r2SCAN+rVV10 predicts that one Xe atom on free-standing monolayer h-BN with a 16-atom hole (four rings, fused as in pyrene) whose 10 rim atoms each carry one H (the relaxed defect's two sides differ, and one is called the upper) has a zero-point correction to the energy relative to the free gas (at the transition state for passing through) of 0.007 eV.

r2SCAN+rVV10 gives one Ar atom on free-standing graphene with a trivacancy a zero-point correction to the energy relative to the free gas (at the transition state for passing through) of 0.051 eV.